{"formula": "Pb2ZnOsO6", "sg": "I4/m", "xc": "WC", "density of states within about 0.2 eV of the Fermi energy [states/eV per atom]": 0.491, "spin polarization near the Fermi level [%]": 36.00, "highest spin magnetic moment among all atomic sites [Bohr magnetons]": 0.854}
{"formula": "Nb2Si2CGe3", "sg": "Cmm2", "xc": "LDA", "density of states within about 0.2 eV of the Fermi energy [states/eV per atom]": 0.621}
{"formula": "TiHf2TaSi4", "sg": "Pmmm", "case": "under uniaxial strain of -0.75% in the [100] direction", "xc": "optB88-vdW", "density of states within about 0.2 eV of the Fermi energy [states/eV per atom]": 0.515}
{"formula": "rock salt YSe", "case": "under uniaxial strain of -1.6% in the [001] direction", "xc": "LAK", "density of states within about 0.2 eV of the Fermi energy [states/eV per atom]": 0.500, "average Fermi velocity [10⁵ m/s]": 8.366, "strain energy [meV atom⁻¹]": 4.002, "uniaxial stress σ (positive in tension) [GPa]": -3.149}
{"formula": "Sc4Te3Se", "sg": "Cmmm", "case": "-2.4% uniaxial strain along [100]", "xc": "r2SCAN", "density of states within about 0.2 eV of the Fermi energy [states/eV per atom]": 0.599, "strain energy [meV atom⁻¹]": 3.041, "uniaxial stress σ (positive in tension) [GPa]": -1.766}
{"formula": "Fe4PtNi", "sg": "P6/mmm", "case": "+2% biaxial strain parallel to (0001)", "xc": "PBEsol+SOC", "density of states within about 0.2 eV of the Fermi energy [states/eV per atom]": 1.363, "highest spin magnetic moment among all atomic sites [Bohr magnetons]": 2.043, "maximum absolute site-resolved orbital moment m_orb [Bohr magnetons]": 0.058}
{"formula": "Nb2Mo2CN3", "sg": "P3m1", "xc": "LDA", "density of states within about 0.2 eV of the Fermi energy [states/eV per atom]": 0.415}
{"formula": "ZrVS2", "sg": "Pmma", "case": "lattice parameters set to ZrTiS2 values", "xc": "r2SCAN", "density of states within about 0.2 eV of the Fermi energy [states/eV per atom]": 0.311, "spin polarization near the Fermi level [%]": -9.56, "highest spin magnetic moment among all atomic sites [Bohr magnetons]": 2.085}